We ran r²SCAN+SOC on the (110) face of Ge3C2 in Imm2 (8.1-Å-thick slab) and found that its E_vac − E_VBM is 4.79 eV.
We ran DFT-r2SCAN on Pd3NiSb8 in R-3 and found that its DOS within ~0.4 eV of E_F is 0.327 states/eV per atom.